First-principles data

amorphous Al2O3 with 7.2 OH per nm², surface Al atom (bonded to 3 O, and to O of the adsorbate; 1.5 Å below the adsorbate-free surface's top heavy atom) beside intact adsorbed Ti(OiPr)4, coverage 0.45 per nm² by HSE06 ΔSCF on r2SCAN+rVV10 geometries (remark: its lab check passed, but had no case like this; one small patch, and a learned potential made the glass; the surface is metastable, as it has a lower form; a bond of the surface opens) -> core-level Al 2p3/2 binding-energy shift (relative to the substrate's own line) 0.41 eV